Computed values

Task: estimate the DFT-LDA result for gallium substituting for tin in alpha-SnS (Pnma, orthorhombic) (dopant: Ga, 12.5%) (remark: doubtful).
Answer: net μ_spin per cell 0.317 Bohr magnetons and highest spin magnetic moment among all atomic sites 0.156 Bohr magnetons

Q: What does DFT (PBEsol) give for antimony substituting for magnesium in MgZnSe₂ (P6₃mc, hexagonal) (dopant: Sb, 12.5%) (remark: doubtful: the moment doesn't fit the electron count, so bands are partly filled on this k-mesh)?
A: The net μ_spin per cell is 0.890 Bohr magnetons and the highest spin magnetic moment among all atomic sites is 0.189 Bohr magnetons.

Q: What does DFT (PBEsol) give for neutral antisite manganese on the indium sublattice in spinel MnIn₂O₄ (calculated in a cell of 28 atoms) (remark: doubtful: the moment doesn't fit the electron count, so bands are partly filled on this k-mesh)?
A: The net μ_spin per cell is 3.888 Bohr magnetons and the highest spin magnetic moment among all atomic sites is 4.383 Bohr magnetons.

Q: What does DFT (PBE) give for a neutral zirconium vacancy in HfTiZr₂O₈ (I4̄2m, tetragonal) (calculated in a cell of 24 atoms) (remark: doubtful: it relaxed to a cell whose proportions differ from the given one's by over 8%)?
A: The net μ_spin per cell is 4 Bohr magnetons and the highest spin magnetic moment among all atomic sites is 0.472 Bohr magnetons.

Q: What does DFT (PBEsol) give for a neutral titanium interstitial in zinc-blende TiC (F4̄3m, cubic) (calculated in a cell of 54 atoms) (remark: doubtful: the moment doesn't fit the electron count, so bands are partly filled on this k-mesh)?
A: The net μ_spin per cell is 2.227 Bohr magnetons and the highest spin magnetic moment among all atomic sites is 0.267 Bohr magnetons.

Q: What does PBE+D3(BJ) give for a neutral cadmium vacancy (site 3 of 3) in MgCd₃Zn₂S₆ (P1, triclinic) (calculated in a cell of 24 atoms) (remark: doubtful: the moment doesn't fit the electron count, so bands are partly filled on this k-mesh)?
A: The net μ_spin per cell is 1.866 Bohr magnetons and the highest spin magnetic moment among all atomic sites is 0.409 Bohr magnetons.

Q: What does rev-vdW-DF2 give for a neutral phosphorus vacancy in Al₃InP₄ (P4̄3m, cubic) (calculated in a cell of 32 atoms) (remark: doubtful)?
A: The net μ_spin per cell is 0.998 Bohr magnetons.

Q: What does r2SCAN meta-GGA give for Mo substituting for Nb in Li2TaNbO6 (R3) (1 in 4)?
A: The net μ_spin per cell is 1 Bohr magnetons and the highest spin magnetic moment among all atomic sites is 0.484 Bohr magnetons.

Task: estimate the DFT (PBE) result for gold substituting for magnesium (site 1 of 2) in MgZn₂O₃ (P3m1, trigonal) (substitution level 1/6).
Answer: net μ_spin per cell 1 Bohr magnetons and highest spin magnetic moment among all atomic sites 0.324 Bohr magnetons

Q: What does optB86b-vdW give for a neutral lithium vacancy (site 1 of 2) in Li₂TaNbS₆ (R3, rhombohedral) (calculated in a cell of 30 atoms) (remark: doubtful)?
A: The net μ_spin per cell is 0.000 Bohr magnetons and the highest spin magnetic moment among all atomic sites is 0.000 Bohr magnetons.

Q: What does HSE06 hybrid DFT give for F substituting for O (next to 4 Be) in Be3CuO4 (Amm2) (1 in 16)?
A: The net μ_spin per cell is 3 Bohr magnetons and the highest spin magnetic moment among all atomic sites is 0.675 Bohr magnetons.

Q: What does DFT (PBE) give for nitrogen substituting for oxygen (3-fold site) in InAl₃O₆ (R3, rhombohedral) (dopant: N, 16.7%)?
A: The net μ_spin per cell is 1 Bohr magnetons and the highest spin magnetic moment among all atomic sites is 0.582 Bohr magnetons.

Task: estimate the mBJ result for a neutral H interstitial in Mg3B2O6 (Pnnm) (44-atom cell).
Answer: net μ_spin per cell 1 Bohr magnetons and highest spin magnetic moment among all atomic sites 0.233 Bohr magnetons

Q: What does DFT (PBE) give for a neutral In vacancy in YSc2InN4 (P2/m) (32-atom cell) (remark: doubtful: the moment doesn't fit the electron count, so bands are partly filled on this k-mesh)?
A: The net μ_spin per cell is 2.108 Bohr magnetons and the highest spin magnetic moment among all atomic sites is 0.279 Bohr magnetons.

Q: What does DFT (PBE) give for indium substituting for cadmium (site 2 of 3) in CdZnTe₂ (P3m1, trigonal) (dopant: In, 16.7%) (remark: doubtful)?
A: The net μ_spin per cell is 0.108 Bohr magnetons and the highest spin magnetic moment among all atomic sites is 0.018 Bohr magnetons.

Q: What does DFT (PBE) give for cadmium substituting for gallium in cubic spinel ZnGa₂O₄ (substitution level 1/8) (remark: doubtful: the moment doesn't fit the electron count, so bands are partly filled on this k-mesh)?
A: The net μ_spin per cell is 0.882 Bohr magnetons and the highest spin magnetic moment among all atomic sites is 0.109 Bohr magnetons.

Q: What does DFT (PBEsol) give for a neutral magnesium vacancy (next to 3 S and 1 Se) in Mg₂Zn₃S₄Se (Cm, monoclinic) (calculated in a cell of 30 atoms) (remark: doubtful: the moment doesn't fit the electron count, so bands are partly filled on this k-mesh)?
A: The net μ_spin per cell is 0.520 Bohr magnetons and the highest spin magnetic moment among all atomic sites is 0.105 Bohr magnetons.

Q: What does PBE+D3(BJ) give for copper substituting for magnesium in MgCdZnO₃ (P3m1, trigonal) (doped at 1 in 4, biaxially strained by -1% in the (0001) plane)?
A: The net μ_spin per cell is 1.042 Bohr magnetons and the highest spin magnetic moment among all atomic sites is 0.613 Bohr magnetons.

Q: What does BLYP+D3 give for tin substituting for arsenic (site 2 of 2) in Ga₂PAs (R3m, rhombohedral) (substitution level 1/8) (remark: doubtful: the moment doesn't fit the electron count, so bands are partly filled on this k-mesh)?
A: The net μ_spin per cell is 0.554 Bohr magnetons and the highest spin magnetic moment among all atomic sites is 0.157 Bohr magnetons.

Task: estimate the DFT (PBE) result for phosphorus substituting for oxygen (site 4 of 4) in KLaTi₂O₆ (Pmm2, orthorhombic) (substitution level 1/24).
Answer: net μ_spin per cell 1 Bohr magnetons and highest spin magnetic moment among all atomic sites 0.649 Bohr magnetons

Q: What does optB88-vdW give for a neutral germanium vacancy in Mg₂GeSiO₆ (R3, rhombohedral) (calculated in a cell of 40 atoms)?
A: The net μ_spin per cell is 4 Bohr magnetons and the highest spin magnetic moment among all atomic sites is 0.466 Bohr magnetons.

Q: What does DFT-LDA give for phosphorus substituting for selenium in Hf₃S₄Se₂ (P3̄m1, trigonal) (substitution level 1/8) (remark: doubtful)?
A: The net μ_spin per cell is 0.330 Bohr magnetons and the highest spin magnetic moment among all atomic sites is 0.092 Bohr magnetons.

Q: What does AM05 give for cadmium substituting for gallium (site 1 of 3) in InGaN₂ (Cm, monoclinic) (dopant: Cd, 11.1%) (remark: doubtful)?
A: The net μ_spin per cell is 0.000 Bohr magnetons and the highest spin magnetic moment among all atomic sites is 0.000 Bohr magnetons.

Q: What does DFT (PBEsol) give for indium substituting for strontium in strontiofluorite (SrF₂) (substitution level 1/8)?
A: The net μ_spin per cell is 1 Bohr magnetons and the highest spin magnetic moment among all atomic sites is 0.433 Bohr magnetons.